Computed values

## amorphous mixed oxide of indium, gallium and zinc in the atomic proportions 2:1:1, In atom (bonded to 4 O and 1 H; to 6 O without the defect; 1.94 Å from the defect) at an O vacancy with one H 2.2 Å away (charge -1; as H on metal; the missing O was bonded to 1 In and 2 Ga; the metals nearest to the vacant site are Ga at 1.0 Å, Ga at 1.8 Å, In at 2.7 Å, In at 3.0 Å and Zn at 3.4 Å)
LAK on r²SCAN geometries results
remark: such values missed their lab check, which had only other elements; a learned potential made the glass; metals trap two of the electrons, and in HSE06 such forms are almost never as stable as charge +1; the sign means little, as η is near 1
¹¹⁵In NMR quadrupolar coupling parameter C_Q: -202 MHz

## gaseous GaMe3(NCMe), name: (acetonitrile)trimethylgallium
binary-encounter-Bethe (BEB) theory on G0W0 levels//ωB97X-D3(BJ) results
remark: this method missed its lab check
maximum total electron-impact ionization cross section: 20.4 Å²

## reaction Cu(P(CH3)3)(acac)* → Cu(CH3C(O)CHC(CH2)O)(P(CH3)3)* + H* on Al-terminated θ-CuAl2(001) precovered with 5.5 C2H5 per nm², 1.83 nm² cell, acac: acetylacetonate
r²SCAN+rVV10//rev-vdW-DF2 results
remark: the same calculation in rev-vdW-DF2 missed its lab check on clean surfaces' barriers; the surface itself rearranges; the layer rearranges into a higher form than its reference, and a lower one may exist; it binds differently on the clean surface
TS energy shift, covered minus clean surface, gas-referenced: 2.38 eV

## a-Ga-Zn-O (cation ratio Ga:Zn = 1:5), Zn atom (bonded to 4 O; 3.78 Å from the defect) at interstitial H (charge +1; as a hydroxyl; nearest metals Zn at 2.3 Å, Zn at 2.4 Å, Zn at 2.4 Å, Ga at 2.6 Å and Zn at 3.1 Å)
LAK on r²SCAN geometries results
remark: such values missed their lab check; a learned potential made the glass; includes a lasting rearrangement of the glass
C_Q (e²qQ/h) of ⁶⁷Zn: 21.9 MHz

## an O vacancy with added H near the interface of amorphous HfO2 on amorphous InGaZnO4, 2.0 Å into the amorphous InGaZnO4 from interface 2
DFT-HSE06 results
remark: one site in one model; shallow levels aren't counted; the passivant doesn't stay bonded at the defect; includes a wider rearrangement of the stack; its depth differs with its charge
charge state stable throughout the band gap of amorphous InGaZnO4: 3 e

## gaseous GeMeI3, name: triiodo(methyl)germane
G0W0@ωB97X-D3(BJ)//ωB97X-D3(BJ) results
remark: not checked against measurements
EB of occupied level 9 (numbered from the HOMO, degenerate levels grouped): 21.2 eV
EB of occupied level 10 (numbered from the HOMO, degenerate levels grouped): 22.3 eV
EB of occupied level 11 (numbered from the HOMO, degenerate levels grouped): 23.3 eV

## a free-standing (010) film of 7 cation layers cut from polar orthorhombic (Pca21) Hf0.5Zr0.5O2, polar axis c, Hf and Zr in alternate planes, bare
PBEsol on r²SCAN+rVV10 geometries results
remark: not checked against measurements
specific surface energy (mean of both faces): 1.86 J/m^2
energy measured from that of the bulk P21/c monoclinic structure: 496.7 meV per cation
absolute vacuum-level difference between the two surfaces: 0.19 eV

## zinc-blende SiGe (F-43m), Ga on Si's site next to a vacancy of Si, an ordered alloy, charge 0, spin 1/2, about C1 symmetry, nucleus: Ge with 2 Si at 2.43 to 2.45 Å and 1 Ga at 2.56 Å, 3.63 Å from the atom with the most spin
DFT-HSE06 results
remark: the isotropic part lacks core polarization
⁷³Ge isotropic HF parameter a: -40.6 MHz
⁷³Ge axial hyperfine parameter b (defined by A∥ = a + 2b): -2.34 MHz

## W (Pm-3n), manganese interstitial defect (Mn(i))
optB86b-vdW on r²SCAN geometries results
remark: not checked against measurements
dissolution energy of Mn, referenced to bulk Mn: 4.65 eV

## CHOH on PF3-precovered Rh(111) (3.0 PF3/nm²), periodic surface cell of 1.01 square nanometres
r²SCAN+rVV10//rev-vdW-DF2 results
remark: the same calculation in rev-vdW-DF2 missed its lab check on clean surfaces; an adsorbed state may be short-lived; the slab's lower magnetic state isn't used
ΔEf (vs. CH4(g), H2O(g), H2(g)): 1.20 eV
weakening of adsorption relative to the clean surface (positive if weaker): -0.08 eV

## transition state of the gas-phase abstraction Ir(EtCp)(CO)2 + NH2 → Ir(cyclo[C(CHCH3)CHCHCHCH])(CO)2 + NH3, on the doublet surface
ωB97X-D3(BJ) results
C-H distance (breaking bond): 1.27 Å
C–H Mayer BO (bond being broken): 0.59
d(N–H) of the forming bond: 1.33 Å
N–H Mayer bond order (forming bond): 0.47

## monoclinic HfO2, silicon–yttrium defect pair (Si(Hf)–Y(Hf)), charge 0, spin 1/2, about C1 symmetry, nucleus: Hf with 7 O at 2.01 to 2.27 Å, 2.12 Å from the atom with the most spin
r²SCAN on HSE06 geometries results
remark: a lower, rearranged state exists
spin density integrated over the atom's Voronoi cell: -0.013 electrons

## PF3/RhAl(110) adsorption system (Al/Rh-terminated, 4.0 Al(CH3)/nm² preadsorbed), periodic surface cell of 1.01 square nanometres
RPBE//rev-vdW-DF2 results
remark: the same calculation in rev-vdW-DF2 missed its lab check on clean surfaces
energy of adsorption (negative = exothermic): -0.97 eV
weakening of adsorption relative to the clean surface (positive if weaker): 0.22 eV

## bare Pt(111) substrate, ordered monolayer of the phosphonic acid C11H26NO3P (R-PO(OH)2 → RPO3H* + ½ H2, R = 11-aminoundecyl), coverage 3.75 molecules nm⁻², 1 per surface cell
rev-vdW-DF2 results
count of tail torsion angles in the gauche state: 0 per cell
average number of bonds formed with the substrate: 2 per molecule
average length of the bonds between the molecule's oxygen and surface platinum: 2.17 Å

## the gas-phase reaction [ZnMe(OEt)]2 → 2 ZnMe(OEt)
a collision-limit estimate on r²SCAN-D4//PBE0-D3(BJ) results
remark: not checked against measurements
log10 of the upper-bound first-order rate constant (s⁻¹) in the high-pressure limit at 200 °C: 2.2
log10 of the upper-bound first-order rate constant (s⁻¹) in the high-pressure limit at 300 °C: 5.1
log10 of the upper-bound first-order rate constant (s⁻¹) in the high-pressure limit at 400 °C: 7.2

## β-Si3N4(0001) surface with 6.0 NH2 and 6.0 NH groups per nm², intact adsorbed (2,4-dimethylpentadienyl)(ethylcyclopentadienyl)ruthenium, at a coverage of 0.67/nm²
r²SCAN on r²SCAN+rVV10 geometries results
vacuum level with the adsorbate relative to that of the adsorbate-free surface: -0.23 eV